[DFT (r2SCAN)] Li3LaGa2 in C2/m: K_0 = 37 GPa
[DFT (r2SCAN)] KRuO3 in R-3: K_0 = 82 GPa
[DFT (r2SCAN)] LaCrCoSi2 in P4/nmm: K_0 = 104 GPa
[DFT (PBEsol)] Co5Cu3Be6 in P4/mmm: K_0 = 190 GPa
[r2SCAN+U] MnF4 in I41md: K_0 = 51 GPa
[DFT (r2SCAN)] tetragonal BaO2 in I4/mmm: K_0 = 77 GPa [observed: bulk modulus = 105 GPa]
[DFT (r2SCAN)] TiMo6Mn in R-3m: K_0 = 215 GPa
[r2SCAN+U] Cu5FeSc2Ga4O13 in P-6m2: K_0 = 168 GPa
[DFT (r2SCAN)] Ti5Cu8Al3 in Pm-3m: K_0 = 146 GPa
[DFT (r2SCAN)] ScNi4Be8 in I4/mmm: K_0 = 143 GPa
[DFT (r2SCAN)] TiNiH3 in Cmcm: K_0 = 164 GPa
[DFT (r2SCAN)] MnRuGa in I-4m2: K_0 = 126 GPa
[DFT (r2SCAN)] DyPtAu in I4mm: K_0 = 121 GPa
[r2SCAN+rVV10] Ca3Mn4Bi4Te in R-3m: K_0 = 43 GPa
[DFT (r2SCAN)] Th2NiC2 in I4/mmm: K_0 = 138 GPa
[DFT (r2SCAN)] Ti4NbMoAl2 in Amm2: K_0 = 140 GPa
[r2SCAN+rVV10] BaY2Te4 in Cm: K_0 = 32 GPa
[DFT (r2SCAN)] CoSiO4 in I-4: K_0 = 13 GPa
[r2SCAN+U] TiRuO4 in P-421m: K_0 = 250 GPa
[DFT (r2SCAN)] HfSnSe3 in Pnma: K_0 = 20 GPa
[DFT (r2SCAN)] YPaOs in Pnma: K_0 = 107 GPa
[r2SCAN+U] Cu3FeSc3RhO9 in P3m1: K_0 = 169 GPa
[r2SCAN+U] LuCuO3 in P6122: K_0 = 169 GPa
[r2SCAN+U] FeO in C2/c: K_0 = 165 GPa [observed: FeO (cubic wustite, Fm-3m): bulk modulus = 155 GPa (single crystal, 298 K, adiabatic, nonstoichiometric Fe_xO, ultrasonic)]
[r2SCAN+U] FeMo2O4 in I41/amd: K_0 = 147 GPa
[r2SCAN+U] NaCuMnGeO4 in P2/c: K_0 = 128 GPa
[r2SCAN+U] ZnNiFeScO5 in P3m1: K_0 = 171 GPa
[r2SCAN+U] LuCu7O12 in Im-3: K_0 = 206 GPa
[DFT (r2SCAN)] K3SrNb2Mo2O12 in C2/c: K_0 = 194 GPa
[DFT (r2SCAN)] Nb6Mn6Ge4BSb in P-62m: K_0 = 155 GPa
[r2SCAN+U] Y2MnMoO6 in P21/c: K_0 = 164 GPa
[DFT (r2SCAN)] CaNiH3 in Pm-3m: K_0 = 101 GPa